Simulation summary

At the DFT (r2SCAN) level, a Ga atom (bonded to 6 O; to 5 O without the defect; 3.95 Å from the defect) at an O vacancy holding one H (charge -1; as H on metal; the missing O was bonded to 3 In and 1 Ga; nearest metals Ga at 1.3 Å, In at 1.7 Å, In at 2.6 Å, In at 2.6 Å and In at 3.7 Å) in amorphous In-Ga mixed oxide with a molar In-to-Ga ratio of 3:1 (remark: not checked against measurements; a learned potential made the glass; metals trap two of the electrons, and in HSE06 such forms are almost never as stable as charge +1; without the cell's charged background, about 0.2 eV higher per unit of positive charge; with the core hole its sign may differ) shows an initial-state contribution to the Ga 1s binding energy shift from the average over Ga atoms in the defect-free film of -0.23 eV and an initial-state chemical shift of the Ga 1s XPS binding energy from the same atom's defect-free value of -0.11 eV.